DFT results

When Al7As4Sb3 [R3m] is calculated with DFT (LDA) (remark: doubtful: it includes the strain energy of another functional's geometry), the energy of formation is -0.3 eV/atom.

We ran PET-OMat-S (machine-learned potential) on Al3RhRu4Ti2 [P4mm] and found that its energy of formation is -0.8 eV/atom.

We ran TM on As2CsSb2Sr [Pm] (remark: doubtful: it includes the strain energy of another functional's geometry) and found that its energy of formation is -0.6 eV/atom.

When B3N2P [P3m1] is calculated with SCAN (remark: doubtful: it includes the strain energy of another functional's geometry), the energy of formation is -0.6 eV/atom.

When Ag2AsCuSe4 [I-4] is calculated with DFT-HSE06, the energy of formation is -0.2 eV/atom.

When AsBa3H3P2Zn3 [R3] is calculated with DFT-PBEsol, the energy of formation is -0.7 eV/atom.

When AlCuHg2Se4 [I-42m] is calculated with PET-OMat-S (machine-learned potential), the energy of formation is -0.4 eV/atom.

We ran vdW-DF3-opt1 on Y2Ti2SiGe [Imma] and found that its energy of formation is -0.7 eV/atom.

When NbAu [Cmme] is calculated with MACE-MPA-0 (machine-learned potential), the energy of formation is -0.1 eV/atom.

We ran MACE-MPA-0 (machine-learned potential) on CaSb2O6 [C2/m] and found that its energy of formation is -2.0 eV/atom.

We ran DFT-PBEsol on SnGe2Te6 [C2/c] and found that its energy of formation is 0.0 eV/atom.

When BBaN3Sr2 [P4/mmm] is calculated with DFT-PBEsol, the energy of formation is -0.9 eV/atom.

When Cs4H4SSe2Te [Cm] is calculated with r2SCAN+D3(BJ)-ATM+SOC, the energy of formation is -0.8 eV/atom.

When AuClRb2 [R3m] is calculated with DFT-PBEsol, the energy of formation is -1.0 eV/atom.

When AlMg2NaS4 [I-42m] is calculated with PET-OMat-S (machine-learned potential), the energy of formation is -1.3 eV/atom.

When Ga3Ir3LiMg2Ni3 [Imm2] is calculated with AM05 (remark: doubtful: it includes the strain energy of another functional's geometry), the energy of formation is -0.4 eV/atom.

When Cu2GeTi [P4/mmm] is calculated with DFT-PBEsol, the energy of formation is -0.3 eV/atom.

We ran DFT-r2SCAN on Ca6GeO8 [Fm-3m] and found that its energy of formation is -3.0 eV/atom.

When GeHf2SiTa2 [P4mm] is calculated with DFT-HSE06, the energy of formation is -0.3 eV/atom.

We ran vdW-DF3-opt2 on BaAuSi [P63/mmc] and found that its energy of formation is -0.6 eV/atom.

We ran DFT (LDA) on CdCuSi [F-43m] and found that its energy of formation is 0.2 eV/atom.

We ran DFT-r2SCAN on Cu3Si2Sr [P6/mmm] and found that its energy of formation is -0.2 eV/atom.

We ran PET-OMat-S (machine-learned potential) on Fe6IrRh2Au3 [C2/m] and found that its energy of formation is 0.1 eV/atom.

When Al5As2P3 [R3m] is calculated with PET-OMat-S (machine-learned potential), the energy of formation is -0.6 eV/atom.

We ran LAK on CaCu2ScSi2 [P-3m1] and found that its energy of formation is -0.5 eV/atom.

We ran r2SCAN+rVV10 on LaIr3Cu2 [P6/mmm] and found that its energy of formation is -0.3 eV/atom.

We ran DFT (LDA) on Hf2PtS6 [P-3m1] (remark: doubtful: it includes the strain energy of another functional's geometry) and found that its energy of formation is -1.3 eV/atom.

When BGa2In2NP4 [Cm] is calculated with DFT-PBEsol, the energy of formation is -0.1 eV/atom.

When GaLa4Mg3 [R-3m] is calculated with PET-OMAD-S (machine-learned potential), the energy of formation is -0.3 eV/atom.

We ran DFT-HSE06 on Al2Co7 [P-3m1] (remark: doubtful) and found that its energy of formation is -0.4 eV/atom.

When AgC4N3 [Ima2] is calculated with GAM (remark: doubtful: it includes the strain energy of another functional's geometry), the energy of formation is 0.4 eV/atom.

We ran PET-OMAD-S (machine-learned potential) on CsH6KRbRh [P3m1] and found that its energy of formation is -0.3 eV/atom.